Calculated properties

DFT-r2SCAN predicts that interstitial Mg at the ⟨a+c⟩ mixed TD in aluminum nitride (AlN) in P6_3mc, #186 (1/3⟨11-23⟩ dislocation on (1-100), line parallel to [0001], energetically preferred core among those found, defect–defect distance along the line 10.0 Å) (remark: not checked against measurements) has a transition level above the bulk valence band (+2/+1, at the core) of 1.28 eV, a transition level above the bulk valence band (+1/0, at the core) of 1.51 eV, a transition level above the bulk valence band (0/-2, at the core) of 3.06 eV, a transition level above the bulk valence band (+2/0, in the bulk) of 4.13 eV and a transition level above the bulk valence band (0/-1, in the bulk) of 4.74 eV.

DFT-r2SCAN gives V_Ga at the P core of the 30° Shockley partial dislocation in gallium phosphide (GaP) in F-43m, #216 (Burgers vector 1/6⟨112⟩, line along ⟨110⟩, glide plane (111), core structure: glide set, with its core atoms paired along the line, one defect per 15.4 Å of line) (remark: not checked against measurements; a neighbour fills the vacancy at the core or in the bulk) a transition level above the bulk valence band (+3/+1, in the bulk) of 0.11 eV, a transition level above the bulk valence band (+1/-2, in the bulk) of 0.65 eV and a transition level above the bulk valence band (-2/-3, in the bulk) of 0.90 eV.

DFT-r2SCAN gives substitutional W on the Si site at the C core of the Lomer edge dislocation in SiC in F-43m, #216 (Burgers vector 1/2⟨110⟩, line along ⟨110⟩, glide plane (001), core structure: 5/7 ring, one defect per 12.3 Å of line) (remark: not checked against measurements; the crystal between the cell's cores is strongly sheared) a transition level above the bulk valence band (+2/+1, at the core) of 0.49 eV, a transition level above the bulk valence band (+1/0, at the core) of 0.83 eV, a transition level above the bulk valence band (+2/+1, in the bulk) of 0.81 eV and a transition level above the bulk valence band (+1/0, in the bulk) of 1.39 eV.

DFT-r2SCAN predicts that Zn_Al substitutional defect at a 30° Shockley partial with Al core in aluminum arsenide (AlAs) in F-43m, #216 (Burgers vector 1/6⟨112⟩, line along ⟨110⟩, glide plane (111), core structure: glide set, with its core atoms paired along the line, one defect per 16.1 Å of line) (remark: not checked against measurements) has a transition level above the bulk valence band (0/-1, in the bulk) of 0.10 eV.

DFT-r2SCAN gives chlorine on the sulfur site at the undissociated screw dislocation in zinc sulfide (ZnS) in F-43m, #216 (Burgers vector 1/2⟨110⟩, line along ⟨110⟩, core structure: shuffle set, in the middle of a six-membered ring, one defect per 15.2 Å of line) (remark: not checked against measurements) a transition level above the bulk valence band (+1/-1, at the core) of 2.32 eV.

DFT-r2SCAN predicts that Ni in an interstitial site at the Ga core of the perfect 60° dislocation in gallium arsenide (GaAs) in F-43m, #216 (Burgers vector 1/2⟨110⟩, line along ⟨110⟩, glide plane (111), core structure: glide set, with a 5/7 ring and a single period, one defect per 16.0 Å of line) (remark: not checked against measurements) has a transition level above the bulk valence band (+1/0, in the bulk) of 0.17 eV.